{"formula": "bare C54-TiSi2(001)", "case": "surface Si atom (bonded to Si and 2 Ti, and to O and C of the adsorbate; 0.2 Å below the adsorbate-free surface's top heavy atom) beside reacted Mo(CO)6 (split into C6MoO5 (on Si and Ti) and O (on Si and Ti)), coverage 0.64 per nm²", "xc": "r2SCAN ΔSCF on r2SCAN+rVV10 geometries", "remark": "its lab check passed, but had no case like this; the thin slab distorts; the surface is metastable, as it has a lower form; other products may be lower", "core-level Si 2p3/2 binding energy (from the Fermi level, calibrated to one measured line) [eV]": 100.10, "core-level Si 2p3/2 binding-energy shift (relative to the substrate's own line) [eV]": 1.12, "initial-state part of the Si 2p3/2 shift (relative to the substrate's own line) [eV]": 0.80, "final-state (screening) part of the Si 2p3/2 shift (relative to the substrate's own line) [eV]": 0.32}
{"formula": "hydroxylated α-cristobalite SiO₂(101) (single silanols, 4.9 OH/nm²)", "case": "Si atom (in a molecule with no bond to the surface; bonded to 3 H and N) of intact adsorbed SiH3(NEt2), areal coverage of 0.61 per square nanometer", "xc": "PBEsol ΔSCF on r2SCAN+rVV10 geometries", "remark": "its lab check passed, but had no case like this", "core-level Si 2p3/2 binding energy (from the vacuum level of the adsorbate-free surface, calibrated to one measured line) [eV]": 106.76, "core-level Si 2p3/2 binding-energy shift (relative to the substrate's own line) [eV]": -1.64}
{"formula": "adsorbate-free Rh(111)", "case": "Si atom (bonded to 3 Rh of the surface) of intact adsorbed SiH2, areal coverage of 1.01 per square nanometer", "xc": "RPBE ΔSCF on r2SCAN+rVV10 geometries", "remark": "its lab check passed, but had no case like this; partly dissociated, with a bond stretched by over 18%; at best metastable, as a reacted form is lower", "core-level Si 2p3/2 binding energy (from the Fermi level, calibrated to one measured line) [eV]": 99.08}
{"formula": "β-Si₃N₄(0001) termination carrying 6.0 OH + 6.0 NH per nm²", "case": "surface Si atom (bonded to O and 2 N, and to O of the adsorbate; 1.1 Å below the adsorbate-free surface's top heavy atom) beside adsorbed atomic O, areal coverage of 0.67 per square nanometer", "xc": "r2SCAN ΔSCF on r2SCAN+rVV10 geometries", "remark": "its lab check passed, but had no case like this; the surface is metastable, as it has a lower form; a bond of the surface opens", "core-level Si 2p3/2 binding energy (from the vacuum level of the adsorbate-free surface, calibrated to one measured line) [eV]": 107.95, "core-level Si 2p3/2 binding-energy shift (relative to the substrate's own line) [eV]": 0.86, "initial-state part of the Si 2p3/2 shift (relative to the substrate's own line) [eV]": 0.47, "final-state (screening) part of the Si 2p3/2 shift (relative to the substrate's own line) [eV]": 0.39}
{"formula": "adsorbate-free Ir(111)", "case": "Si atom (bonded to 2 H and 2 N) of intact adsorbed SiH2(NEt2)2, areal coverage of 0.63 per square nanometer", "xc": "RPBE ΔSCF on r2SCAN+rVV10 geometries", "remark": "its lab check passed, but had no case like this; at best metastable, as a reacted form is lower; a charge-transfer final state, so the main line may lie higher", "core-level Si 2p3/2 binding energy (from the Fermi level, calibrated to one measured line) [eV]": 100.79}
{"formula": "bare Pt(111)", "case": "Si atom (in Cl2Si; bonded to 2 Cl, and to 3 Pt of the surface) of reacted Si2Cl6 (split into Cl3Si (on Pt), Cl2Si (on Pt) and Cl (on Pt)), coverage 0.94 per nm²", "xc": "r2SCAN ΔSCF on r2SCAN+rVV10 geometries", "remark": "its lab check passed, but had no case like this; other products may be lower", "core-level Si 2p3/2 binding energy (from the Fermi level, calibrated to one measured line) [eV]": 100.72}
{"formula": "(1̄11) face of monoclinic-phase HfO₂ hydroxylated to 2.3 terminal and 2.3 bridging OH nm⁻² with 2.3 coadsorbed H₂O nm⁻²", "case": "Si atom (in Cl4Si2; bonded to 3 Cl and Si) of reacted Si2Cl6 (split into Cl4Si2 (on O) and 2 × Cl (on Hf)), areal coverage of 0.76 per square nanometer", "xc": "r2SCAN ΔSCF on r2SCAN+rVV10 geometries", "remark": "its lab check passed, but had no case like this; other products may be lower", "core-level Si 2p3/2 binding energy (from the vacuum level of the adsorbate-free surface, calibrated to one measured line) [eV]": 107.40}
{"formula": "4H-SiC (112̄0), clean", "case": "surface Si atom (bonded to 3 C, and to Cl of the adsorbate; 0.1 Å below the adsorbate-free surface's top heavy atom; one of 2 alike) beside reacted SiH2Cl2 (split into ClH2Si (on C and Si) and Cl (on Si)), areal coverage of 0.93 per square nanometer", "xc": "HSE06 ΔSCF on r2SCAN+rVV10 geometries", "remark": "its lab check passed, but had no case like this; other products may be lower", "core-level Si 2p3/2 binding energy (from the vacuum level of the adsorbate-free surface, calibrated to one measured line) [eV]": 105.97, "core-level Si 2p3/2 binding-energy shift (relative to the substrate's own line) [eV]": 0.41}
{"formula": "hydroxylated wurtzite ZnO(0001), with 5.6 bridging OH per nm²", "case": "Si atom (in H8NSi3; bonded to 2 H and N, and to O of the surface; Si-N 1.76 Å, Si-surface O 1.69 Å) of reacted trisilylamine (split into H8NSi3 (on O and Zn) and H (on Zn)), coverage 0.92 per nm²", "xc": "PBEsol ΔSCF on r2SCAN+rVV10 geometries", "remark": "its lab check passed, but had no case like this; the slab has an unscreened polarization field; the slab's own field lowers the top's lines by roughly 0.2 eV against the substrate's; other products may be lower", "core-level Si 2p3/2 binding energy (from the vacuum level of the adsorbate-free surface, calibrated to one measured line) [eV]": 104.86}
{"formula": "W(110) surface with a 1/2 ML (2×1) oxygen overlayer in threefold sites", "case": "Si atom (in C3H9Si; bonded to 3 C, and to O of the surface) of reacted SiMe3Cl (split into C3H9Si (on O) and Cl (on W)), areal coverage of 0.88 per square nanometer", "xc": "RPBE ΔSCF on r2SCAN+rVV10 geometries", "remark": "its lab check passed, but had no case like this; other products may be lower", "core-level Si 2p3/2 binding energy (from the Fermi level, calibrated to one measured line) [eV]": 101.04}
{"formula": "bare Cu(111)", "case": "Si atom (in SiH; bonded to H, and to 4 Cu of the surface) of the adsorbed product of the step SiH2* → SiH* + H* (earlier: SiH4 dissociates at its bond to H, then the fragment gives H to the face), coverage 1.14 per nm²", "xc": "RPBE ΔSCF on r2SCAN+rVV10 geometries", "remark": "its lab check passed, but had no case like this; the product may have lower forms", "core-level Si 2p3/2 binding energy (from the Fermi level, calibrated to one measured line) [eV]": 98.97}
{"formula": "hydroxylated (1̄11) surface of monoclinic ZrO₂ with 4.5 bridging OH groups per nm²", "case": "Si atom (bonded to 3 H and Si) of intact adsorbed Si2H6, areal coverage of 0.75 per square nanometer", "xc": "HSE06 ΔSCF on r2SCAN+rVV10 geometries", "remark": "its lab check passed, but had no case like this; a bond of the surface opens", "core-level Si 2p3/2 binding energy (from the vacuum level of the adsorbate-free surface, calibrated to one measured line) [eV]": 104.26}